Computed values

hexagonal AgC6 (P6/mmm), in the CuC6 lattice / DFT (PBEsol) (remark: doubtful) / mean distance from the Ag site to its 12 nearest neighbours: 2.405 Å
monoclinic AgAl5 (P2/m) / DFT (PBE) / mean distance from the Ag site to its 12 nearest neighbours: 2.881 Å
monoclinic AlAg (C2/m) / DFT (PBE) / mean distance from the Ag site to its 12 nearest neighbours: 2.892 Å